We ran DFT-r2SCAN on the interface between Zr₃Ga and Al₂O₃ (remark: a learned potential made the glass; this method failed a lab check: effective work function on HfO₂) and found that its metal gate effective work function is 3.772 eV.
We ran r²SCAN with HSE06 band edges on TiC in contact with diamond(110) (remark: this method failed its lab check) and found that its Schottky barrier to the conduction band is 4.19 eV and its Schottky barrier to the valence band is 1.11 eV.
We ran DFT-r2SCAN on TiH₂ in contact with Ge(110) and found that its γ_int is 1.03 J/m².
When a film of tetragonal TiSb₂(110) on M-NdNbO₄(010) is calculated with r²SCAN+rVV10 with HSE06 band edges (remark: this method failed a lab check: a barrier's change between two metals on one substrate; 4f levels left out), the Schottky barrier to the conduction band is 1.09 eV and the Schottky barrier to the valence band is 4.09 eV.
When W in contact with Ge(100) is calculated with DFT-r2SCAN, the γ_int is 1.73 J/m².
When the cubic CdSe(110)/cubic NbRuSb(110) heterojunction is calculated with r²SCAN+rVV10 with HSE06 band edges, the valence band offset of CdSe with respect to NbRuSb is -1.38 eV and the conduction band offset of CdSe with respect to NbRuSb is -0.99 eV.
We ran r²SCAN+rVV10 with HSE06 band edges on the orthorhombic La₃TaO₇(001)/cubic LuNiSb(110) heterojunction and found that its valence band offset of La₃TaO₇ with respect to LuNiSb is -3.56 eV and its conduction band offset of La₃TaO₇ with respect to LuNiSb is 1.02 eV.
When F-43m AgI(110) on Fm-3m CaF2(110) is calculated with r²SCAN+rVV10 with HSE06 band edges, the valence band offset of AgI with respect to CaF₂ is 4.08 eV and the conduction band offset of AgI with respect to CaF₂ is -3.14 eV.